{"compound": "(130)-oriented tetragonal LaCo4B4 surface", "space_group": "#86", "system": "outermost layer B, subsurface CoB", "method": "DFT (r2SCAN)", "change in distance of the outermost B atoms from the slab midplane on relaxation [Å]": -0.34}
{"compound": "(10-10)-oriented hexagonal Co6Si2B surface", "space_group": "#189", "system": "outermost layer Co, subsurface Si", "method": "DFT (r2SCAN)", "change in distance of the outermost Co atoms from the slab midplane on relaxation [Å]": -0.15}
{"compound": "(101)-oriented C11b Hf2Cu surface", "system": "outermost layer half a plane of Cu, subsurface Hf", "method": "DFT (r2SCAN)", "change in distance of the outermost Cu atoms from the slab midplane on relaxation [Å]": -0.16}
{"compound": "Hg2Ge2AsP3", "space_group": "C2", "system": "(100) surface, ending in half a plane of P over HgGe", "method": "DFT (r2SCAN)", "change in distance of the outermost P atoms from the slab midplane on relaxation [Å]": 0.10}
{"compound": "(001)-oriented monoclinic SnS2O6F2 surface", "space_group": "#14", "system": "outermost layer O, subsurface F", "method": "r2SCAN+rVV10", "change in distance of the outermost O atoms from the slab midplane on relaxation [Å]": -0.10}
{"compound": "GeAs2Se4", "space_group": "R-3m", "system": "(0001) surface, ending in Se over As", "method": "r2SCAN+rVV10", "change in distance of the outermost Se atoms from the slab midplane on relaxation [Å]": -0.01}
{"compound": "IrIn2", "space_group": "Fddd", "system": "(011) surface, ending in In over Ir", "method": "DFT (r2SCAN)", "change in distance of the outermost In atoms from the slab midplane on relaxation [Å]": -0.02}
{"compound": "(100)-oriented cubic NaIn surface", "space_group": "#227", "system": "outermost layer NaIn, subsurface NaIn", "method": "DFT (r2SCAN)", "change in distance of the outermost Na atoms from the slab midplane on relaxation [Å]": 0.59, "change in distance of the outermost In atoms from the slab midplane on relaxation [Å]": 0.02}
{"compound": "(101)-oriented orthorhombic ZnVO3 surface", "space_group": "#63", "system": "outermost layer ZnVO3, subsurface ZnVO3", "method": "r2SCAN+U", "change in distance of the outermost Zn atoms from the slab midplane on relaxation [Å]": -0.08, "change in distance of the outermost V atoms from the slab midplane on relaxation [Å]": -0.11}
{"compound": "Sc2InSe4", "space_group": "Cmcm", "system": "(001) surface, ending in half a plane of InSe over Se", "method": "DFT (r2SCAN)", "change in distance of the outermost Se atoms from the slab midplane on relaxation [Å]": 0.05, "change in distance of the outermost In atoms from the slab midplane on relaxation [Å]": -0.93}
{"compound": "YMoC2", "space_group": "Pnma", "system": "(101) surface, ending in Y over C and Y", "method": "DFT (r2SCAN)", "change in distance of the outermost Y atoms from the slab midplane on relaxation [Å]": -0.20}
{"compound": "(113)-oriented triclinic BiMnVO5 surface", "space_group": "#2", "system": "outermost layer Bi0.5O (out of BiMnVO5), subsurface half a plane of BiMnVO5, Bi0.5MnVO4 (out of BiMnVO5) and BiMnVO5", "method": "r2SCAN+U", "change in distance of the outermost Bi atoms from the slab midplane on relaxation [Å]": -0.69}